First-principles data

We ran r2SCAN on Ba4Zn3Ga [Pmm2] and found that its lightness (L*) is 78, its a* (CIELAB colour) is 1, its CIE b* is 2 and its C* (CIELAB color) is 2.
We ran r²SCAN+rVV10 on the thallium silver mercury bromide Tl2AgHg2Br8 [C2/m] and found that its volume-normalized absorption cross section of a small nanosphere in water (400–700 nm) is 4.0 μm²/μm³ and its volume-normalized absorption cross section of a small nanosphere in water (700–1350 nm) is 3.1 μm²/μm³.